First-principles data

We ran hybrid DFT (HSE06) on O on N's site next to O on N's site in wurtzite AlN (space group P63mc) (charge +1, spin 1/2, about Cs symmetry, nucleus: Al with 3 N at 1.85 to 1.88 Å and 1 O at 1.87 Å, 3.21 Å from the atom with the most spin, mean of 2 alike) (remark: this charge is never the stable one) and found that its ²⁷Al quadrupolar coupling constant is 10.5 MHz, its asymmetry parameter η is 0.39, its site spin magnetisation (Voronoi-cell integration) is 0.010 electrons, its s-projected spin magnetization within the atom's PAW sphere is 0.003 electrons, its atomic p spin population ρp (PAW sphere) is 0.004 electrons and its integrated d spin density inside the atomic PAW sphere is 0.001 electrons.
When an O vacancy paired with a Ga substitutional on Al in theta-alumina (charge +1, spin 1/2, on the Al site with 4 O at a mean 1.77 Å and the O site with 3 Al at a mean 1.83 Å, about Cs symmetry, nucleus: Al with 5 O at 1.83 to 1.96 Å, 3.36 Å from the atom with the most spin, mean of 2 alike) is calculated with r²SCAN on HSE06 geometries (remark: this charge is never the stable one), the ²⁷Al quadrupolar coupling constant is 7.94 MHz and the site spin magnetisation (Voronoi-cell integration) is 0.071 electrons.
When interstitial K paired with an Al substitutional on Si in α-quartz silica (space group #154) (charge +1, spin 1/2, about C1 symmetry, nucleus: Al with 4 O at 1.68 to 1.79 Å, part of the defect, 1.79 Å from the atom with the most spin) is calculated with DD-PBE0 on HSE06 geometries (remark: HSE06, which gave the structure, may spread the hole too far), the ²⁷Al quadrupolar coupling constant is 14.5 MHz and the site spin magnetisation (Voronoi-cell integration) is -0.015 electrons.
When a B antisite on the N site paired with an Al substitutional on B in h-boron nitride (at the measured lattice, charge +1, spin 1/2, about Cs symmetry, nucleus: Al with 3 N at 1.77 to 1.99 Å, part of the defect, 2.19 Å from the atom with the most spin) is calculated with PBEsol on HSE06 geometries (remark: the sign means little, as η is near 1), the ²⁷Al quadrupolar coupling constant is 14.8 MHz.